Calculated properties

crystal; space group; system; functional; remark; result
Ru2Nb3O10; Pna21; neutral v(O) center, O-rich; r2SCAN; -; formation energy 4.4 eV
BiMo2O7(O3); P21/m; -; HSE06; -; computed least direct gap 3.48 eV
Li2CuI3; Cmc21; -; r²SCAN+rVV10; -; magnetic moment 0.0 μB per atom
CaLaGa3OS6; P21; -; HSE06; -; computed band gap 3.8 eV
Gd12Ga6Al10Hf3O48; R-3; -; r2SCAN; the magnetic order is undecided; magnetic moment 0.0 μB per atom
Lu2Mg7Sn; P4/mmm; -; r2SCAN; -; formation energy -0.1 eV per atom
NiNb7S16; P2/m; (010) facet; r²SCAN+rVV10; -; surface energy 0.2 J/m²
Hf4GaPb2N2; P63/mmc; -; r2SCAN; -; formation energy -1.0 eV per atom
Nb6C3N2; C2/m; -; r2SCAN; -; volume 12 Å³ per atom
SrMgBe4As4; P-3m1; -; HSE06; -; computed band gap 1.0 eV
MnP2O7; P-1; -; r²SCAN+U; -; formation energy -2.2 eV per atom
InHf3Se6; P-31m; (0001) facet; r²SCAN+rVV10; -; surface energy 0.1 J/m²